| Formula | Case | Functional | Remark | Result |
|---|---|---|---|---|
| electrode reaction [SbF₃(OH)₃]⁻ + 2 H⁺ + 2 e⁻ = [SbF₃(OH)]⁻ + 2 H₂O in water | - | LC-ωPBE-D3(BJ)/SMD//B3LYP-D4 with no outer waters | the same calculation in ωB97M-V/SMD missed its lab check; the method's mean absolute error on like measurements is 0.44 V | standard redox potential (vs. SHE) 0.49 V |
| bare Cu(111) surface | reaction HfCp(NMe2)3 → Hf(C5H5)(NMe2)2* + NMe2* (HfCp(NMe2)3 = (cyclopentadienyl)tris(dimethylamido)hafnium) at a full inhibitor layer of butylamine (bound by BuNH2 → C4H10N* + ½ H2; 6.1 per nm²), supercell area 1.48 nm², p_gas = 10 Pa | transition-state theory on r2SCAN+rVV10 | not checked against measurements; a surface atom is drawn up, over an unknown barrier; an inhibitor lifts off the surface, over an unknown barrier; from a constrained structure, not a true saddle; includes a rearrangement of the surface; with estimated vibrations | log10 of the prefactor of the reaction from the adsorbed state in s⁻¹ at 250 °C 9.8; common logarithm of the forward reaction rate coefficient (per second, from the adsorbed state) at 250 °C -19.6 |
| Σ5 (430)/(100)[001] asymmetric tilt grain boundary in fluorite NiSi2 | - | r2SCAN + Landauer transport | this method missed its lab check on pure metals' clean boundaries; may not be converged | RA product 3.27 fΩ m²; mean electron reflection probability for incidence from the (430) grain 64.1 %; mean electron reflection probability for incidence from the (100) grain 62.1 %; Landauer conductance divided by cross-sectional area 0.1931 ×10¹⁵ S/m² |
| W solute atom at a CSL interface of Mo(110) and Ti(0001) | substituting on the most compressed Mo site, one solute atom per 1.05 nm², matched at 15:14 surface cells, rotated by 0.4°, Ti strained by 1.4% and -0.6% | DFT (r2SCAN) | not checked against measurements; an idealized interface, with no sites tried inside the Ti; the partner has distorted; a lower, rearranged form isn't counted | segregation energy ΔE_seg from a bulk Mo substitutional site (negative if bound) 0.02 eV |
| H–Si(110) (every top-layer Si singly H-terminated) | reaction Si-H* + BuSH → Si-SBu* + H2 (BuSH = butanethiol), in-plane cell area 1.25 nm² | r2SCAN+rVV10 | - | H-H separation at the saddle point (bond formed in the reaction) 1.07 Å; S–Si separation at the saddle point for the bond that forms 2.53 Å; dTS(Si–H) of the bond cleaved in the reaction 1.72 Å; dTS(S–H) of the bond cleaved in the reaction 1.57 Å; lower bound on the imaginary frequency along the reaction coordinate at the transition state 1150 cm-1; ΔE_ZPE of the transition state with respect to the isolated reactants -0.07 eV |
| oxygen vacancy near the a-HfO₂/a-InGaZnO₄ interface | 6.7 Å into the amorphous InGaZnO4 from interface 2, total charge 0, reaction: the O vacancy + H2 → 2 H on its cations | HISS | one path at one site in one model; may include a change elsewhere in the stack; the reactants have a lower arrangement; not checked against measurements | initial-state energy relative to the isolated neutral site and gas-phase H₂ 0.70 eV |
| adsorbed F atom on the bare (100) surface of MgO | areal density of adsorbates: 0.71 nm⁻² | r2SCAN+rVV10 | not checked against measurements | adsorption energy (negative if bound) -1.99 eV; Ead referenced to 0.5 F₂ -1.12 eV |
| gaseous Ag(allyl)⁺ | doublet, cation of: (allyl)silver | ωB97X-D3(BJ) | - | center-to-ligand d_min(Ag–C) 2.301 Å; longest Ag(center)–C(ligand) distance 3.048 Å |